Computed values

glassy InGaZnO4, Ga atom (bonded to 4 O; 2.71 Å from the defect) at an O vacancy (charge +2; the missing O was bonded to 1 In and 2 Ga; nearest metals In at 2.1 Å, Ga at 2.6 Å, Ga at 2.7 Å, Ga at 2.8 Å and Zn at 3.0 Å); HSE06 on r2SCAN geometries (remark: such values missed their lab check; a learned potential made the glass; includes a lasting rearrangement of the glass); ⁷¹Ga quadrupole coupling constant (C_Q): 26.6 MHz
amorphous In-Ga oxide (In:Ga = 1:1), Ga atom (bonded to 4 O; 3.57 Å from the defect) at an O vacancy (charge 0; the missing O was bonded to 2 In and 1 Ga; nearest metals In at 1.6 Å, In at 1.8 Å, Ga at 2.2 Å, Ga at 3.6 Å and Ga at 3.7 Å); DFT-r2SCAN (remark: such values missed their lab check; a learned potential made the glass); ⁷¹Ga quadrupole coupling constant (C_Q): 8.0 MHz; asymmetry parameter η of the electric field gradient tensor: 0.51
a-InGaO (In:Ga = 2:1), Ga atom (neighbours O at 1.81, 1.85, 1.85 and 1.99 Å; nearest metal In at 3.05 Å; 2.32 Å from the defect) at an O vacancy (charge +2; the missing O was bonded to 1 In and 2 Ga; nearest metals Ga at 2.3 Å, Ga at 2.4 Å, In at 2.4 Å, Ga at 3.1 Å and Ga at 3.1 Å); LAK on r2SCAN geometries (remark: such values missed their lab check; a learned potential made the glass; the structure isn't a minimum in HSE06; includes a lasting rearrangement of the glass); ⁷¹Ga quadrupole coupling constant (C_Q): 30.7 MHz; asymmetry parameter η of the electric field gradient tensor: 0.18
a-GaZnO (Ga:Zn = 5:1), Ga atom (bonded to 4 O; 3.92 Å from the defect) at an O vacancy holding one H (charge +1; as H on metal; the missing O was bonded to 3 Ga; nearest metals Ga at 1.8 Å, Ga at 2.2 Å, Ga at 2.4 Å, Ga at 3.3 Å and Ga at 3.5 Å); LAK on r2SCAN geometries (remark: such values missed their lab check; a learned potential made the glass); ⁷¹Ga quadrupole coupling constant (C_Q): -15.6 MHz
amorphous In-Ga-Zn oxide (In:Ga:Zn = 1:3:2), Ga atom (bonded to 4 O; 2.98 Å from the defect) at interstitial H (charge -1; as H on metal; nearest metals Zn at 1.7 Å, Zn at 1.7 Å, Ga at 2.8 Å, Ga at 3.0 Å and Ga at 3.4 Å); DFT-r2SCAN (remark: such values missed their lab check; a learned potential made the glass; usually not the lowest form at this charge; the sign means little, as η is near 1); ⁷¹Ga quadrupole coupling constant (C_Q): 9.5 MHz; asymmetry parameter η of the electric field gradient tensor: 0.92
amorphous Ga2O3, Ga atom (bonded to 4 O; 3.03 Å from the defect) at an O vacancy holding two H (charge +2; as one H on metal and a hydroxyl; the missing O was bonded to 3 Ga; nearest metals Ga at 1.8 Å, Ga at 1.9 Å, Ga at 2.4 Å, Ga at 3.1 Å and Ga at 3.5 Å); DFT-r2SCAN (remark: such values missed their lab check; a learned potential made the glass; the sign means little, as η is near 1); ⁷¹Ga quadrupole coupling constant (C_Q): 17.6 MHz; asymmetry parameter η of the electric field gradient tensor: 0.92
amorphous In-Ga-Zn-O (In:Ga:Zn = 2:1:2), Ga atom (bonded to 5 O; 4.00 Å from the defect) at an O vacancy (charge 0; the missing O was bonded to 2 In and 2 Zn; nearest metals Zn at 1.6 Å, Zn at 1.7 Å, In at 1.9 Å, In at 2.6 Å and Ga at 3.4 Å); LAK on r2SCAN geometries (remark: such values missed their lab check; a learned potential made the glass; the sign means little, as η is near 1); ⁷¹Ga quadrupole coupling constant (C_Q): -8.9 MHz
a-GaZnO (Ga:Zn = 1:1), Ga atom (bonded to 4 O; 3.21 Å from the defect) at an O vacancy (charge +2; the missing O was bonded to 1 Ga and 3 Zn; nearest metals Ga at 2.1 Å, Zn at 2.2 Å, Zn at 2.2 Å, Zn at 2.2 Å and Ga at 3.0 Å); DFT-r2SCAN (remark: such values missed their lab check; a learned potential made the glass; includes a lasting rearrangement of the glass; the sign means little, as η is near 1); ⁷¹Ga quadrupole coupling constant (C_Q): -17.0 MHz; asymmetry parameter η of the electric field gradient tensor: 0.97